Simulation summary

crystal, symmetry, method, remark, result
Co2Ni2Ga, I4/mmm, DFT (r2SCAN), -, largest atomic moment 2.06 μB; magnetisation 0.00 T; size of the spin polarisation at Fermi level 0.00 %; lead of parallel spins over the best other order -11.7 meV per magnetic atom
FeGeK2O9Si2, P21/m, r²SCAN+U, the magnetic order is undecided, largest atomic moment 3.32 μB; magnetisation 0.24 T; size of the spin polarisation at Fermi level 100 %; lead of parallel spins over the best other order 0.0 meV per magnetic atom
N48W31, Amm2, DFT (r2SCAN), the magnetic order is undecided, largest atomic moment 0.05 μB; magnetisation 0.01 T; size of the spin polarisation at Fermi level 14 %
MoO4Ta, Pbcn, hybrid DFT (HSE06), -, largest atomic moment 1.17 μB; magnetisation 0.00 T
FeMgO2, P21/c, r²SCAN+U, -, largest atomic moment 3.38 μB; magnetisation 0.00 T; lead of parallel spins over the best other order -44 meV per magnetic atom
Bi2V3W2, I4/mmm, DFT (r2SCAN), -, largest atomic moment 0.96 μB; magnetisation 0.00 T; size of the spin polarisation at Fermi level 0.00 %; lead of parallel spins over the best other order -21 meV per magnetic atom
BaO3Re, P63/mmc, DFT (r2SCAN), -, largest atomic moment 1.15 μB; magnetisation 0.00 T
Fe2SiV, Ama2, DFT (r2SCAN), -, largest atomic moment 2.47 μB; magnetisation 0.91 T; size of the spin polarisation at Fermi level 11 %; lead of parallel spins over the best other order 14 meV per magnetic atom
La15Ni8O32Sr, P1, r²SCAN+U, the magnetic order is undecided, largest atomic moment 1.61 μB; magnetisation 0.05 T; lead of parallel spins over the best other order -32 meV per magnetic atom
Na2O4Re, Fd-3m, DFT (r2SCAN), -, largest atomic moment 0.38 μB; magnetisation 0.12 T; size of the spin polarisation at Fermi level 100 %; lead of parallel spins over the best other order 21 meV per magnetic atom
O3TiV, R3c, r²SCAN+U, -, largest atomic moment 1.96 μB; magnetisation 0.00 T; lead of parallel spins over the best other order -58 meV per magnetic atom
Cu6F42MnSb6Ti, R-3, DFT (r2SCAN), the magnetic order is undecided, largest atomic moment 4.22 μB; magnetisation 0.07 T; lead of parallel spins over the best other order 0.0 meV per magnetic atom
Ca7FeHf6N14, P-1, DFT (r2SCAN), -, largest atomic moment 3.31 μB; magnetisation 0.00 T; lead of parallel spins over the best other order -2 meV per magnetic atom
K3N8Ta4, P-4, DFT (r2SCAN), the magnetic order is undecided, largest atomic moment 0.12 μB; magnetisation 0.04 T; size of the spin polarisation at Fermi level 96 %
Co2Ga2Ge2Ni3Zn2, Immm, DFT (r2SCAN), -, largest atomic moment 1.31 μB; magnetisation 0.00 T; size of the spin polarisation at Fermi level 0.00 %; lead of parallel spins over the best other order -23 meV per magnetic atom
trivanadium tetrasulfide, P1, DFT (r2SCAN), -, largest atomic moment 2.23 μB; magnetisation 0.03 T; size of the spin polarisation at Fermi level 5 %
CuMgWMoO8, P-1, DFT (r2SCAN), -, largest atomic moment 0.67 μB; magnetisation 0.00 T; lead of parallel spins over the best other order -17 meV per magnetic atom
Fe3Sn4, C2/m, DFT (r2SCAN), -, largest atomic moment 2.66 μB; magnetisation 0.00 T; size of the spin polarisation at Fermi level 0.00 %; lead of parallel spins over the best other order -19 meV per magnetic atom
Ac2GaVO6, I4/m, hybrid DFT (HSE06), -, largest atomic moment 1.50 μB; magnetisation 0.00 T; lead of parallel spins over the best other order -6 meV per magnetic atom
B3BaC3Gd, Cmce, DFT (r2SCAN), -, largest atomic moment 6.97 μB; magnetisation 0.00 T; size of the spin polarisation at Fermi level 0.00 %; lead of parallel spins over the best other order -19 meV per magnetic atom
ordered Na0.5Li0.5La3Co2ZnB2, P4mm, r²SCAN+rVV10, the magnetic order is undecided, largest atomic moment 0.23 μB; magnetisation 0.02 T; size of the spin polarisation at Fermi level 7 %; lead of parallel spins over the best other order 0.0 meV per magnetic atom
CsCuS2TeU, Cmcm, r²SCAN+rVV10, the magnetic order is undecided, largest atomic moment 1.97 μB; magnetisation 0.13 T; lead of parallel spins over the best other order 0.0 meV per magnetic atom
Ho6Ni13Si3, R-3m, DFT (r2SCAN), 4f moments left out, largest atomic moment 0.51 μB; magnetisation 0.00 T; size of the spin polarisation at Fermi level 0.00 %; lead of parallel spins over the best other order -10 meV per magnetic atom
AgCa11Co8Ge12O48, C2, r²SCAN+U, the magnetic order is undecided, largest atomic moment 3.07 μB; magnetisation 0.01 T; lead of parallel spins over the best other order -10 meV per magnetic atom
beta-iron(II) molybdate, C2/m, r²SCAN+U+rVV10, -, largest atomic moment 3.45 μB; magnetisation 0.00 T; lead of parallel spins over the best other order -1 meV per magnetic atom
Al2BeCaGd2O12Si2, I41/acd, hybrid DFT (HSE06), the magnetic order is undecided, largest atomic moment 6.87 μB; magnetisation 0.00 T; lead of parallel spins over the best other order 0.0 meV per magnetic atom
MoN3TiV, P-6, DFT (r2SCAN), the magnetic order is undecided, largest atomic moment 0.20 μB; magnetisation 0.00 T; size of the spin polarisation at Fermi level 0.00 %; lead of parallel spins over the best other order -1 meV per magnetic atom
Ir7Mn3Si6, R-3m, DFT (r2SCAN), the magnetic order is undecided, largest atomic moment 3.90 μB; magnetisation 0.60 T; size of the spin polarisation at Fermi level 37 %; lead of parallel spins over the best other order 4 meV per magnetic atom
Ni2O8PtRh, P2/m, DFT (r2SCAN), -, largest atomic moment 0.46 μB; magnetisation 0.07 T; size of the spin polarisation at Fermi level 53 %
V3Ni6Al, P21/m, DFT (r2SCAN), -, largest atomic moment 0.66 μB; magnetisation 0.00 T; size of the spin polarisation at Fermi level 0.00 %; lead of parallel spins over the best other order -5 meV per magnetic atom
FeZn2, P4/mmm, DFT (r2SCAN), the magnetic order is undecided, largest atomic moment 2.41 μB; magnetisation 0.51 T; size of the spin polarisation at Fermi level 35 %; lead of parallel spins over the best other order 1 meV per magnetic atom
Sr3Rh2O9, R-3c, DFT (r2SCAN), -, largest atomic moment 1.02 μB; magnetisation 0.00 T; lead of parallel spins over the best other order -86 meV per magnetic atom